DFT results

an index that was given by hand gives InS (space group R3m) (gap: HSE06, wavelength: 1550, height: 310) (remark: with an index that was given by hand) a least pitch of two waveguides at 1550 nm of 1077 nm and a highest principal refractive index at 1550 nm of 3.28.
MPB, on r²SCAN with the gap of HSE06 gives Au$_8$GeS$_6$ (space group #33) a least pitch of two waveguides at 1550 nm of 1268 nm.
MPB, on r²SCAN with the gap of HSE06 predicts that Ga$_2$SiS (space group #122) has a least pitch of two waveguides at 1550 nm of 1125 nm.
MPB, on r²SCAN with the gap of HSE06 gives Cd$_8$TeS$_7$ (space group #216) a least pitch of two waveguides at 1550 nm of 1771 nm.